DFT results

methylated amorphous SiO2 with 2.8 Si-CH3/nm² and 1.4 OH/nm² (model of SiOCH), AsH3 adsorbed, simulation cell cross-section 1.45 nm²
functional: optB88-vdW//r2SCAN+rVV10
remark: not checked against measurements; one patch of a glass that a learned potential made; the slab may have a lower form
energy of molecular adsorption, with negative values meaning bound: -0.46 eV

amorphous Si3N4 with 4.3 NH2 and 4.3 NH per nm², Ge2H6 adsorbed, 1.16 nm² cell
functional: ωB97M-V//r2SCAN+rVV10
remark: not checked against measurements; one patch of a glass that a learned potential made; the slab has a lower form
energy of molecular adsorption, with negative values meaning bound: -0.57 eV

clean tungsten (110) surface, bis(cyclopentadienyl)dimethylhafnium adsorbed, simulation cell cross-section 1.13 nm²
functional: rev-vdW-DF2//r2SCAN+rVV10
remark: this method missed its lab check on desorption; the adsorbed molecule has a nearly broken bond
energy of molecular adsorption, with negative values meaning bound: -3.79 eV

clean ruthenium (0001) surface, tetrakis(ethylmethylamido)hafnium adsorbed on a full inhibitor layer of acetylacetone (enol) (bound by Hacac → C5H7O2* + ½ H2; 2.5 per nm²), less one molecule per cell,, simulation cell cross-section 1.57 nm²
functional: optB88-vdW//r2SCAN+rVV10
remark: not checked against measurements
energy of molecular adsorption, with negative values meaning bound: -1.46 eV